Q: What does r²SCAN+rVV10 give for a surface Ta atom (bonded to H and 10 Ta, and to 2 C of the adsorbate; 0.1 Å above the adsorbate-free surface's top heavy atom) beside reacted ZnEt2 (split into C2H5Zn (on Ta) and C2H5 (on Ta)) on bare Ta(110) (coverage 0.81 per nm²) (remark: other products may be lower)?
A: The bond length Ta-H is 2.10 Å, the shortest bond length Ta-Ta is 2.86 Å, the longest bond length Ta-Ta is 3.32 Å, the shortest bond length Ta-C (to the adsorbate) is 2.33 Å and the longest bond length Ta-C (to the adsorbate) is 2.58 Å.